DFT results

monoclinic HfO2 [P21/c], Pb on Hf's site, charge +1, spin 1/2, about C1 symmetry, nucleus: Hf with 7 O at 2.04 to 2.22 Å, 2.17 Å from the atom with the most spin by DFT-HSE06 -> Voronoi spin population of the atom -0.013 electrons, local p-channel spin population (PAW-sphere projection) -0.001 electrons, atomic d spin population ρ_d (PAW sphere) -0.013 electrons